DFT results

| formula | case | functional | remark | result |
|---|---|---|---|---|
| splitting of adsorbed CH₂NH into adsorbed CH₂N and one hydrogen adatom on the silicon-terminated (210) face of HfSi (axis lengths b < c < a) | - | RPBE//rev-vdW-DF2 | not checked against measurements | ΔE_rxn (species adsorbed separately) -0.09 eV |
| splitting of C₂H₅* into CH₃* and CH₂* on the tetragonal WSi₂(112) surface with silicon as the outermost layer | - | rev-vdW-DF2 | not checked against measurements; the surface itself rearranges | ΔE_rxn (species adsorbed separately) -0.06 eV |
| clean Mo(110) surface | reaction [O]* + MoO2(acac)2 → acac* + [O]MoO2(acac) (MoO2(acac)2 = bis(acetylacetonato)dioxomolybdenum) at a full inhibitor layer of acetic acid (bound by AcOH → C2H3O* + O* + ½ H2; 3.9 per nm²), simulation cell cross-section 1.54 nm² | r2SCAN+rVV10 | not checked against measurements | reaction energy between isolated reactants and isolated products 2.74 eV |
| CH₂OH* dissociation to CHOH* + H* at the (10-11) surface of ruthenium | - | RPBE//rev-vdW-DF2 | not checked against measurements | ΔE_rxn (species adsorbed separately) -0.31 eV |
| Pt(CH₃)(CO)₂* → Pt(CH₃)(CO)* + CO* step on the Si-terminated PtSi(011) surface, indexed with b < a < c | - | RPBE//rev-vdW-DF2 | this method puts whole depositions too far uphill; a pose with a barely broken bond is lower | ΔE_rxn (species adsorbed separately) -0.17 eV |
| SiO₂(101) (α-cristobalite, 4.9 single SiOH/nm²) | reaction O-H* + Ru(EtCp)2 → O-Ru(EtCp)* + EtCpH (Ru(EtCp)2 = bis(ethylcyclopentadienyl)ruthenium) at a full inhibitor layer of (dimethylamino)trimethylsilane (bound by SiMe3(NMe2) + H* → SiC3H9* + C2H7N; 2.5 per nm²), less one molecule per cell,, simulation cell cross-section 1.63 nm² | rev-vdW-DF2//r2SCAN+rVV10 | not checked against measurements | ΔE, separated reactants → adsorbed products 0.79 eV |
| elementary step (CH₃)₃CNH₂* + * → (CH₃)₃CNH* + H* on Mo₅Si₃(110) with Si termination | - | rev-vdW-DF2 | not checked against measurements | ΔE_rxn (species adsorbed separately) -0.88 eV |
| splitting of chemisorbed SiBr₂N(CH₃)₂ into adsorbed SiBrN(CH₃)₂ and a bromine adatom on Si-terminated MoSi₂(112) with the tetragonal structure | - | r2SCAN+rVV10//rev-vdW-DF2 | not checked against measurements | ΔE_rxn (species adsorbed separately) -0.22 eV |
| dissociation of Ta(NH)F₃* into Ta(NH)F₂* and F* on N-terminated ε-TaN(10-11) | - | rev-vdW-DF2 | this method puts whole depositions too far uphill | ΔE_rxn (species adsorbed separately) -0.49 eV |
| decomposition of adsorbed SiHOCH(CH₂N(CH₃)₂)(CH₃) to adsorbed dmap and adsorbed SiH on the Ni/Si-terminated (111) surface of NiSi | dmap: 1-dimethylamino-2-propoxide | r2SCAN+rVV10//rev-vdW-DF2 | not checked against measurements; the surface itself rearranges | ΔE_rxn (species adsorbed separately) -1.07 eV |
| reaction Ni(dmap)2* → Ni(CH3N(CH2)CH2CH(CH3)O)(dmap)* + H* on Ni-terminated δ-Ni2Si(100) (axes b < a < c) | dmap: 1-dimethylamino-2-propoxide | r2SCAN+rVV10//rev-vdW-DF2 | this method puts whole depositions too far uphill | ΔE_rxn (species adsorbed separately) -0.54 eV |
| a-InGaZnO₄ slab with 6.9 surface OH per nm² | reaction O-H* + HfCl4 → O-HfCl3* + HCl at a full inhibitor layer of butanethiol (bound by BuSH + OH* → C4H9S* + H2O; 5.2 per nm²), simulation cell cross-section 1.16 nm² | r2SCAN+rVV10 | not checked against measurements; one patch of a glass that a learned potential made; the slab has a lower form | reaction energy between isolated reactants and isolated products -0.61 eV |